Calculated properties

Task: estimate the r2SCAN+rVV10 result for one NH3 molecule in densified SiO2 glass (at the transition state in the bottleneck of one simulation cell, within a ring of 6 Si and 6 O, centered 2.05 Å from the nearest atom of the unperturbed glass, shortest contact H···O 1.70 Å) (remark: the glass is a bond-switching model; a lower path may be missing).
Answer: harmonic vibrational frequency of the guest's 7th highest mode with the glass atoms frozen 860 1/cm, harmonic vibrational frequency of the guest's 8th highest mode with the glass atoms frozen 770 1/cm, harmonic vibrational frequency of the guest's 9th highest mode with the glass atoms frozen 560 1/cm, harmonic vibrational frequency of the guest's 10th highest mode with the glass atoms frozen 470 1/cm and harmonic vibrational frequency of the guest's 11th highest mode with the glass atoms frozen 310 1/cm

Q: What does r2SCAN+rVV10 give for one CH4 molecule in hydrogenated amorphous silicon carbonitride (SiCN:H) with 39% H (modelled as Si36N22C28H54) (at one cell's lowest site, centred 2.66 Å from the nearest atom of the undisturbed glass, closest contact H to H 2.36 Å, at rest) (remark: the glass is a bond-switching model)?
A: The highest harmonic frequency of the guest (host atoms fixed) is 3140 1/cm, the ω_harm of the guest (2nd highest mode, fixed host) is 3130 1/cm, the guest harm. vib. freq. (3rd highest, glass fixed) is 3120 1/cm, the harmonic vibrational frequency of the guest's 4th highest mode with the glass atoms frozen is 3000 1/cm, the harmonic vibrational frequency of the guest's 5th highest mode with the glass atoms frozen is 1540 1/cm and the harmonic vibrational frequency of the guest's 6th highest mode with the glass atoms frozen is 1530 1/cm.

Task: estimate the r2SCAN+rVV10 result for one CH4 molecule in a-C:H with 36 at.% H (modeled as C96H54) (lowest-energy interstitial site of one cell, centre 2.25 Å from the nearest pristine host atom, shortest nonbonded contact H···H 1.80 Å, static configuration) (remark: the glass is a bond-switching model).
Answer: harmonic vibrational frequency of the guest's 7th highest mode with the glass atoms frozen 1340 1/cm, harmonic vibrational frequency of the guest's 8th highest mode with the glass atoms frozen 1310 1/cm, harmonic vibrational frequency of the guest's 9th highest mode with the glass atoms frozen 1310 1/cm, harmonic vibrational frequency of the guest's 10th highest mode with the glass atoms frozen 410 1/cm, harmonic vibrational frequency of the guest's 11th highest mode with the glass atoms frozen 320 1/cm and harmonic vibrational frequency of the guest's 12th highest mode with the glass atoms frozen 300 1/cm

Task: estimate the r2SCAN+rVV10 result for one HF molecule in Si4O5N2 in non-crystalline form (at rest in the lowest-energy site of one cell, centered 2.47 Å from the nearest atom of the pristine glass, shortest contact H–O 1.61 Å) (remark: a learned potential made the glass; for the intact gas, which may also react with the glass).
Answer: highest harmonic frequency of the guest (host atoms fixed) 3430 1/cm, ω_harm of the guest (2nd highest mode, fixed host) 820 1/cm, guest harm. vib. freq. (3rd highest, glass fixed) 660 1/cm, harmonic vibrational frequency of the guest's 4th highest mode with the glass atoms frozen 240 1/cm, harmonic vibrational frequency of the guest's 5th highest mode with the glass atoms frozen 100 1/cm and harmonic vibrational frequency of the guest's 6th highest mode with the glass atoms frozen 60 1/cm